| Formula | Symmetry | Method | E_form [eV atom⁻¹] |
|---|---|---|---|
| Sn2InAuNi8 | P3m1, no. 156 | MACE-MPA-0 (machine-learned potential) | -0.04 |